Calculated properties

the gas-phase DEA reaction AsS2 + e⁻ → AsS + S⁻ was studied in CCSD(T)//ωB97X-D3(BJ) (remark: not checked against measurements), where its Eth (thermochemical, 0 K) equals 0.50 eV.